antipolar Hf0.5Zr0.5O2 (orthorhombic, Pbca, No. 61) with cation-site occupancies of 6.25% Gd and 3.12% Ti and a compensating O-site vacancy fraction of 1.56%, 0 GPa, Zr15Hf14Gd2TiO63 quasirandom supercell, single configuration by r2SCAN+rVV10 → volume per cation site 33.61 Å³
NaCl-type AlN with beryllium substituting for 8.33% of the cations and oxygen for 8.33% of the anions, 0 GPa, Al44Be4N44O4 quasirandom supercell, single configuration by r2SCAN+rVV10 → volume per cation site 16.23 Å³